Calculated properties

Q: What does GGA-PBEsol give for NiGe (nickel monogermanide) (space group F-43m)?
A: The D(E) averaged from about 0.2 eV below to about 0.2 eV above EF is 0.525 states/eV per atom, the average vF is 7.846 10⁵ m/s and the E − E(Pnma) is 686.8 meV per atom.

Task: estimate the DFT-LDA result for MgY₂Ge₂ (space group P4/mbm).
Answer: D(E) averaged from about 0.2 eV below to about 0.2 eV above EF 0.290 states/eV per atom

Q: What does GGA-PBEsol give for YbPd₂Pb₂ (space group I4/mmm) (at a pressure of 3 GPa)?
A: The D(E) averaged from about 0.2 eV below to about 0.2 eV above EF is 0.433 states/eV per atom.

Q: What does GGA-PBE give for Ti₂SiGe (space group Pmmm) (biaxially strained by -1.5% in the (001) plane)?
A: The D(E) averaged from about 0.2 eV below to about 0.2 eV above EF is 0.605 states/eV per atom and the direction-averaged in-plane stress σip (positive for tension) is -3.387 GPa.

Task: estimate the GGA-PBEsol result for IrO₂ (iridium(IV) oxide) (space group P4₂/mnm) (uniaxial strain ε = -4.5% along [001]).
Answer: D(E) averaged from about 0.2 eV below to about 0.2 eV above EF 0.476 states/eV per atom, E_strain 33.13 meV per atom and uniaxial stress (+ tensile, − compressive) -20.97 GPa

Task: estimate the GGA-PBEsol result for CrNi₃ (space group R-3m).
Answer: D(E) averaged from about 0.2 eV below to about 0.2 eV above EF 1.553 states/eV per atom, average vF 2.365 10⁵ m/s, electron spin polarization in an energy window around EF -24.47 % and highest spin magnetic moment among all atomic sites 0.377 μB

Q: What does r2SCAN meta-GGA give for rock-salt CdTe (space group Fm-3m)?
A: The D(E) averaged from about 0.2 eV below to about 0.2 eV above EF is 0.341 states/eV per atom and the average vF is 5.220 10⁵ m/s.

Q: What does rev-vdW-DF2 give for HfTaCN (space group P3m1)?
A: The D(E) averaged from about 0.2 eV below to about 0.2 eV above EF is 0.191 states/eV per atom and the average vF is 5.230 10⁵ m/s.

Q: What does GGA-PBEsol give for a 2D sheet of TaWSe₄?
A: The D(E) averaged from about 0.2 eV below to about 0.2 eV above EF is 0.559 states/eV per atom.

Task: estimate the r2SCAN meta-GGA result for Sn₂AsBr (space group Amm2) (at a pressure of 1.5 GPa) (remark: doubtful).
Answer: D(E) averaged from about 0.2 eV below to about 0.2 eV above EF 0.092 states/eV per atom

Q: What does GGA-PBE give for NiCu₅ (space group C2/m) (biaxially strained by -1.5% in the (001) plane)?
A: The D(E) averaged from about 0.2 eV below to about 0.2 eV above EF is 0.406 states/eV per atom.

Task: estimate the revPBE result for B2 NiAl (space group Pm-3m) (+1% biaxial strain in the (001) plane).
Answer: D(E) averaged from about 0.2 eV below to about 0.2 eV above EF 0.435 states/eV per atom and average vF 7.102 10⁵ m/s

Task: estimate the r2SCAN meta-GGA result for Ba₃Al₂Pb₂ (space group Immm) (in the unit cell of Ba₃Al₂Sn₂).
Answer: D(E) averaged from about 0.2 eV below to about 0.2 eV above EF 0.323 states/eV per atom

Task: estimate the SCAN result for WGeC2 (space group P3m1).
Answer: D(E) averaged from about 0.2 eV below to about 0.2 eV above EF 0.225 states/eV per atom and average vF 5.488 10⁵ m/s

Q: What does DFT-LDA give for B1 zirconium(III) nitride?
A: The D(E) averaged from about 0.2 eV below to about 0.2 eV above EF is 0.325 states/eV per atom and the average vF is 10.38 10⁵ m/s.

Q: What does r2SCAN meta-GGA give for RuIrNiSi₆ (space group I4mm) (at a pressure of 4.5 GPa)?
A: The D(E) averaged from about 0.2 eV below to about 0.2 eV above EF is 0.387 states/eV per atom.